Calculated properties

Within r²SCAN, Nb$_3$CoAl$_3$Ge$_2$ in P$\bar{6}$2m is found to have a closest Co–Al contact distance of 2.40 Å, a closest Al–Ge contact distance of 2.57 Å and a closest Nb–Co contact distance of 2.64 Å.
BaCu$_2$GeS$_4$ in I222 was studied in r²SCAN, where its mean net atomic charge of Ba from Bader analysis equals 1.54 e, its mean net atomic charge of Cu from Bader analysis equals 0.43 e, its mean net atomic charge of Ge from Bader analysis equals 1.41 e and its mean net atomic charge of S from Bader analysis equals -0.95 e.